First-principles data

Formula	Space group	System	Method	Remark	Result	measured
InAl5SbAs5	Pmm2, No. 25	-	SevenNet-l3i5+D3(BJ) (machine-learned potential)	-	formation energy from the elements -0.33 eV/atom	-
Li4NCl	R-3m, No. 166	ε_biax = -1.5% in the (10-10) plane	optB88-vdW	-	energy relative to the unstrained structure 1.678 meV/atom; average in-plane stress (tensile positive) -1.457 GPa	-
EuHgSnSe4	Ama2, No. 40	-	PBE+U	-	calculated band gap on the k-point mesh, which may exceed the true gap (0 if below 0.1 eV) 1.00 eV	-
Sr2Pt3AuGa4	P-4m2, No. 115	-	r2SCAN	-	ρ 10.14 g/cm^3; mean nearest-neighbour distance 2.704 angstrom; a 4.482 angstrom; c-axis length 10.07 angstrom; mean radius of the first coordination shell around the gallium site 2.566 angstrom	-
Zr4HfMoN6	C2/m, No. 12	-	r2SCAN	-	ρ 7.448 g/cm^3; mean nearest-neighbour distance 2.126 angstrom; a 12.71 angstrom; b lattice parameter 3.252 angstrom; c-axis length 8.208 angstrom; angle between the a and c axes of the conventional cell 108.1 degrees	-
Ba2SnO2Te2	P21/m, No. 11	-	HSEsol	-	calculated minimum direct band gap 2.071 eV; median energy of optical transitions 5.990 eV	-
Pb2MgZnS4	Pm	-	TASK	-	directional harmonic mean hole mass ⟨1/m_h*⟩⁻¹ 1.050 m_0	-
V2WRu3Si3	Amm2, No. 38	-	PET-OMat-S (machine-learned potential)	-	formation energy from the elements -0.40 eV/atom	-
Sc3Cu2Ag3	P-62m	-	PBEsol	doubtful	elastic stiffness constant C33 113.8 GPa	-
Y8AsP3Sb4	I4/mmm, No. 139	-	HSE06	-	density of states N(E) averaged over approximately E_F ± 0.4 eV 0.076 states/eV per atom	-
CoCu3In4	P4/mmm, No. 123	-	PBEsol	-	net spin moment 0.08 Bohr magnetons per atom	-
ZrTiNi2Si2	P-4m2, No. 115	in the unit cell of ZrTiPt2Si2	N12	-	bulk modulus K 77 GPa	-
LiAlC4N4	P-43m, No. 215	-	WC	-	m_e* 2.32 m_0	-
Rh5TlAl4	P4/mmm, No. 123	-	PBEsol	-	mean atomic volume 14.0 Å³/atom	-
USbAsO6	-	freestanding sheet, biaxially strained in plane by +2%	r2SCAN+D3(BJ)+SOC	doubtful	CBM depth below vacuum 4.54 eV	-
LaGeNbO6	P-31c, No. 163	-	MS2	doubtful: it includes the strain energy of another functional's geometry	formation energy from the elements -2.67 eV/atom	-
MgVS2	C2/m, No. 12	-	PBEsol+DMFT	-	maximum PM-phase persistent d-shell moment 2.922 μB; maximum instantaneous local moment of a d shell 3.049 μB	-
Ca3YNP2	Immm, No. 71	-1.5% strain applied along the [001] axis	r2SCAN	-	maximum distance from N to its first-shell neighbors 2.515 angstrom; strain averaged over the two transverse directions 0.259 %	-
Sn2ZrO4	P42/mbc, No. 135	-	PBEsol	-	minimum optical phonon frequency ω_min at the Γ point (imaginary modes negative) 43.61 cm⁻¹; orientationally averaged electronic relative permittivity ε_r,∞ 5.596; polarization-averaged long-wavelength refractive index 2.366	-
C2Br6Zn	P21/c, No. 14	at 2 GPa	DSH	-	calculated E_gap 4.49 eV	-
Ga5Te6	C2/m	-	MACE-MPA-0 (machine-learned potential)	-	formation energy from the elements -0.24 eV/atom	-
ZrIr2Si	Cmcm	-	PBEsol	-	mean atomic volume 15.3 Å³/atom	-
Sn2Cu5S7	C2, No. 5	ε_biax = +2.4% in the (100) plane	HSEsol	-	calculated E_gap 0.00 eV	Sn2Cu5S7 (C2): optical gap = 1.45 eV (film, 298 K, slight Cu2-xS impurity, Tauc plot)
SrLiBi	P-6m2	-	MS-PBEl	-	formation energy from the elements -0.76 eV/atom	-
C14H12N2O4	P-1	-	HSE06+D3(BJ)	-	calculated E_gap 4.03 eV	-
Sc3Ru2Ga	P4/mmm	+2% biaxial strain in the (001) plane, other dimensions held	MACE-MPA-0 (machine-learned potential)	-	energy relative to the unstrained structure 11.41 meV/atom; average in-plane stress (tensile positive) 5.040 GPa	-
InBPAs	R3m	-	r2SCAN	-	mean atomic volume 18.6 Å³/atom	-
Na4HgP2	R-3m, No. 166	+1.5% strain applied along the [0001] axis	PBEsol	doubtful	static ε_r 10.0	-
TlYbO2	R-3m, No. 166	-	PBEsol	-	mean atomic volume 15.7 Å³/atom	-
LaVMnP2	I-4m2	on the lattice of SrVMnP2	rVV10	doubtful	net spin moment 0.26 Bohr magnetons per atom	-
IrAlO4	Pmmm	Pmmm order with 0% unlike pairs	HSE06	-	calculated E_gap 0.00 eV	-
Sc3Sb2Te	P-3m1, No. 164	-	HSE06	-	bulk modulus K 70 GPa	-